DFT results

PBEsol ΔSCF on r2SCAN+rVV10 geometries gives a surface Al atom (bonded to 3 N, and to N of the adsorbate; level with the adsorbate-free surface's top heavy atom) beside intact adsorbed Hf(NEtMe)4 on pristine AlN (10-10) facet (surface coverage 0.59 nm⁻²) (remark: its lab check passed, but had no case like this; partly dissociated, with a bond stretched by over 18%; its calibration, in a metal, may not carry over; at best metastable, as a reacted form is lower) a BE(Al 2p3/2) relative to E$_{vac}$ of the surface prior to adsorption (single-line experimental calibration) of 77.94 eV.